DFT results

Rb2HOBr in P21/m, (010) surface, 11.0 Å thick film by DFT-PBEsol → electron affinity 1.5 eV
Zn4O3S in I-42m, (100) surface, 7.2 Å film by BLYP → electron affinity 3.7 eV
Na2CdGeO4 in I-4, (100) surface, 12.8 Å thick film by DFT-HSE06 → electron affinity 3.8 eV
KCuS in Pnma, (001) surface, 15.5 Å thick film by PBEsol+D3 → electron affinity 1.9 eV
LaTlI in P-3m1, sheet, layer count 2 by rVV10 → electron affinity 3.7 eV
BaAgCrTe3 in P21/m, (010) surface, 8.5 Å thick film by HISS (remark: doubtful: the k-points may have missed a band edge, or a crossing of bands) → electron affinity 4.2 eV
Ga5P2AsSb2 in Imm2, (010) surface, 8.1 Å film by WC → electron affinity 4.0 eV
CsRbCaCl4 in I4mm, (100) surface, 5.3 Å thick film by DFT-r2SCAN → electron affinity 0.9 eV